Simulation summary

Formula, Case, Functional, Remark, Result
a free-standing (100) film of 6 cation layers cut from polar orthorhombic (Pca21) HfO2, "polar axis c, with 1 × (O added as a peroxide) on each face per 25 Å² cell", r2SCAN on r2SCAN+rVV10 geometries, not checked against measurements; the bare film is only metastable, "surface peroxide formation energy E_f per extra O atom (bare slab reference, O2 reservoir, negative if favorable) 0.087 eV"
unsupported (001) nanosheet comprising 6 cationic layers of orthorhombic Pca21-ZrO2, "c is the polar axis, 1 O per 27 Å² exchanged for F on each surface (2 F per O), faces assigned from the as-cleaved polarization", HSE06 on r2SCAN+rVV10 geometries, "not checked against measurements; the film left that phase as it relaxed, and what it became depends on the search; rough, as the bare film leaves this phase", "ΔE per O → 2 F exchange vs. the bare slab (HF in, H2O out, negative if favorable) -2.631 eV"
unsupported (101) nanosheet comprising 8 cationic layers of orthorhombic Pca21-Hf0.5Zr0.5O2, "polar along c, Hf and Zr ordered in alternate layers, after adsorption of 3 HF on each face of the 37 Å² cell", PBEsol on r2SCAN+rVV10 geometries, not checked against measurements; includes the effect of the field from its faces' net charge; the bare film is only metastable; it may have no barrier to the lower form; only metastable, "integral adsorption energy per HF, starting from the uncovered film (negative for exothermic uptake) -1.891 eV"